Calculated properties

compound & system & theory & remark & result \\
\hline
α-cristobalite SiO$_{2}$(101) with a single-silanol density of 4.9 nm⁻² & band of the bend of CH bonded to two C and Hf (the 4th highest in wavenumber of 5 such; 2 modes per cell) at the reacting site after the step O-Hf(C5H5)(NMe2)(OH)* + H2O → O-Hf(C5H5)(OH)2* + HNMe2 (earlier: HfCp(NMe2)3 binds at O-H and loses NMe2 as HNMe2, then H2O replaces the grafted group's NMe2 with OH, releasing HNMe2), computational cell 1.6 nm² in area & rev-vdW-DF2 & not checked against measurements; the product may have lower forms & out-of-plane IR intensity per cell 0.3 km/mol \\
β-Si3N4(0001) with 6.0 NH2 and 6.0 NH per nm² & band of the N-H stretch of hydrogen-bonded NH2 bonded to Hf and Si (one mode per cell) at the reacting site before the step N-HfCl(NH2)2* + NH3 → N-Hf(NH2)3* + HCl (earlier: HfCl4 binds at N-H and loses Cl as HCl, then NH3 replaces the grafted group's Cl with NH2, releasing HCl (twice)), 1.5 nm² cell & GGA-PBEsol & not checked against measurements; rough, from few k-points & IR band intensity per simulation cell (sum over both field directions parallel to the surface) 540 km/mol \\
OH/H-terminated Si(100)-(2×1) (one of each per dimer, all OH on the same side of the dimer row) & band of the Hf-O stretch of O bonded to Hf and Si (mixed with the motion of the slab's own bonds; Si-O stretch of O bonded to Hf and Si; one mode per cell) at the reacting site before the step O-H* + O-HfCl3* → (O)2HfCl2* + HCl (earlier: HfCl4 binds at O-H and loses Cl as HCl), computational cell 1.2 nm² in area & GGA-PBEsol & not checked against measurements; rough, from few k-points & IR band intensity per simulation cell (sum over both field directions parallel to the surface) 43 km/mol \\
hydroxylated α-Al$_{2}$O$_{3}$(0001) slab bearing 15.3 bridging OH per square nanometer of surface & band of the C-H stretch of CH2 bonded to two C (the lower in wavenumber of 2 such; one mode per cell) at the reacting site after the step Ru(chd)(CO)3 → Ru(chd)(CO)2* + CO (chd = 1,3-cyclohexadiene), computational cell 1.4 nm² in area & r2SCAN+rVV10 & not checked against measurements; the product may have lower forms & out-of-plane IR intensity per cell 3.2 km/mol \\